First-principles data

[RPBE//r2SCAN+rVV10] NiO(100) at zero adsorbate coverage, reaction Ni(tfac)* + Htfac(g) → Ni(tfac)2* + H* (on O) (tfac = trifluoroacetylacetonate) at a top Ni atom (originally bonded to 5 O), 1.38 nm² slab cell (remark: not checked against measurements; crowded by its periodic images): reaction energy of the ligand uptake step = 0.05 eV
[rev-vdW-DF2//r2SCAN+rVV10] atomic N adsorbed on bare monoclinic WO3(001), coverage 0.92 per nm² (remark: not checked against measurements; at best metastable, as a reacted form is lower in r2SCAN+rVV10): E_ad (negative values indicate attraction to the surface) = -2.17 eV, ΔE_ads relative to ½ N2(g) = 2.99 eV
[rev-vdW-DF2] H2 on Si-terminated PtSi(011) (cell axes b < a < c) pre-covered with 11.4 F/nm², slab cell with a surface area of 1.58 nm² (remark: the surface itself rearranges; the layer rearranges into a lower form than its reference; an adsorbed state may be short-lived; the search may have missed a lower arrangement of the layer; may include a further rebuilding of the surface; the layer is metastable): adsorbate net charge from Bader charge analysis = 0.01 e, ΔWF on adsorption = 0.00 eV, highest adsorbate normal-mode frequency (harmonic approximation) = 4291 1/cm
[harmonic transition-state theory on RPBE//rev-vdW-DF2] the reaction Sc(N(CH3)2)* → Sc* + N(CH3)2* on Sc/Si-terminated ScSi(010) (axes c < a < b) (remark: only an estimate, as no saddle converged): 200 °C forward rate constant, log10(k/s⁻¹) = 0.5, 300 °C forward rate constant, log10(k/s⁻¹) = 2.5, 400 °C forward rate constant, log10(k/s⁻¹) = 3.9, log10 of the reverse reaction rate per site in s⁻¹ at unit coverages and 300 °C = 9.6
[G0W0@ωB97X-D3(BJ)//ωB97X-D3(BJ)] gaseous NiCl2(SMe2), name: dichloro(dimethyl sulfide)nickel (remark: not checked against measurements): binding energy of occupied level 25, counted from the highest, with levels of like energy grouped = 15.9 eV, binding energy of occupied level 26, counted from the highest, with levels of like energy grouped = 15.9 eV, binding energy of occupied level 27, counted from the highest, with levels of like energy grouped = 16.4 eV, binding energy of occupied level 28, counted from the highest, with levels of like energy grouped = 16.6 eV, binding energy of occupied level 29, counted from the highest, with levels of like energy grouped = 21.0 eV, binding energy of occupied level 30, counted from the highest, with levels of like energy grouped = 23.8 eV
[r²SCAN] P on Ta's site in amorphous Cu50Ta50, mean over sites (remark: not checked against measurements; a learned potential made the glass; only 1 site gave a value; sites were chosen for an easy hop of the host's atom): E_m (hop into adjacent Ta vacancy) = 1.16 eV
[transition-state theory with Eckart tunneling on ωB97M-V//ωB97X-D3(BJ)] the gas-phase protolysis NbF2I3 + HI → NbFI4 + HF (remark: this method missed its lab check on rates): log10 of the per-collision reaction probability at 100 °C in the high-pressure limit = -13.0, log10 of the per-collision reaction probability at 200 °C in the high-pressure limit = -11.1, log10 of the per-collision reaction probability at 300 °C in the high-pressure limit = -9.9, log10 of the per-collision reaction probability at 400 °C in the high-pressure limit = -9.0
[HSE06-D3(BJ)//r2SCAN+rVV10] GaF3(01-12) with one added GaF3 unit, reaction Ga* + 3 F* + SiBr4(g) → GaF2Br(g) + SiFBr3(g) at the added Ga atom (originally bonded to 6 F), 2.01 nm² cell (remark: r2SCAN+rVV10 missed its lab check on which materials etch): overall reaction energy per atom removed = 1.45 eV
[optB88-vdW//rev-vdW-DF2] dissociation of adsorbed CH3NH into adsorbed CH3 and NH on Al/Cu-terminated η2-CuAl(001) (axis setting b < c < a) (remark: the same calculation in rev-vdW-DF2 missed its lab check): barrier height from the adsorbed reactant to the transition state = 2.19 eV
[r2SCAN on HSE06 geometries] rock-salt MgO, B on the Mg site paired with B on the Mg site, charge +1, spin 1/2, about C2 symmetry, nucleus: B with 3 O at 1.43 to 1.49 Å, 1 B at 1.82 Å and 3 Mg at 2.43 to 2.44 Å, part of the defect and with the most spin, mean of 2 alike (remark: this charge is never the stable one; in a test radical the isotropic part was over 25% off the all-electron value): isotropic ¹¹B hyperfine coupling constant = 193 MHz, b(¹¹B) (A∥ = a + 2b) = 28.9 MHz
[harmonic transition-state theory on r2SCAN+rVV10//rev-vdW-DF2] *CF3CO → *CF2CO + *F over Rh(100) (remark: the same calculation in rev-vdW-DF2 missed its lab check on barriers): 200 °C forward rate constant, log10(k/s⁻¹) = 0.9, 300 °C forward rate constant, log10(k/s⁻¹) = 3.0, 400 °C forward rate constant, log10(k/s⁻¹) = 4.5, log10 of the reverse reaction rate per site in s⁻¹ at unit coverages and 300 °C = 1.5
[r²SCAN] a-InGaZnO (In:Ga:Zn = 10:1:1), O atom (bonded to 3 In and 1 Ga; 3.08 Å from the defect) at an O vacancy with one H 2.5 Å away (charge -1; as H on metal; the missing O was bonded to 2 In and 1 Ga; the metals nearest to the vacant site are In at 1.4 Å, Ga at 1.6 Å, In at 2.2 Å, In at 3.2 Å and In at 3.5 Å) (remark: not checked against measurements; a learned potential made the glass; metals trap two of the electrons, and in HSE06 such forms are almost never as stable as charge +1; without the cell's charged background, about 0.2 eV higher per unit of positive charge; with the core hole its sign may differ): initial-state chemical shift of the O 1s binding energy from its mean in the defect-free film = 0.24 eV, initial-state contribution to the O 1s binding energy shift, referenced to the same atom with no defect present = 0.11 eV